HSE06 run on BiInS3 (space group Pnma, #62), Sn replacing Bi (SnBi) finished: trap level Et − Ev (+1/-1) = 1.18 eV, trap depth Ec − Et (+1/-1) = 1.00 eV
r2SCAN run on Ba4BiSbO8 (space group Cmmm), neutral Sb vacancy, Sb-rich (remark: Another defect let the crystal relax to a form that is 3 meV per atom lower, so the crystal is unstable at 0 K, and these numbers are for the undistorted form) finished: formation energy E_f = 6.3 eV
r2SCAN run on SrAgP (space group P6_3/mmc, #194), (0001) surface, outermost layer half a plane of Sr, subsurface AgP, from the bulk band edges (remark: The ionisation energy lies outside the usual range, so it may be wrong) finished: ionization potential = 1.4 eV
HSE06 run on m-HfO2, F–S complex (FO–SO) (remark: a level of F_O–S_O may be missing) finished: pairing energy (energy released on pairing) for F_O• + S_O•• -> (F_O–S_O)••• = -0.12 eV, pairing energy (energy released on pairing) for F_O• + S_O× -> (F_O–S_O)• = 0.29 eV, pairing energy (energy released on pairing) for F_O× + S_O′ -> (F_O–S_O)′ = 0.72 eV